Computed values

## CrHfAs2 in P-3m1
HSEsol results
net spin moment: 0.0 Bohr magnetons per atom

## BaEuRu2Ir2Ge4 in C222
DFT (r2SCAN) results
net spin moment: 0.7 Bohr magnetons per atom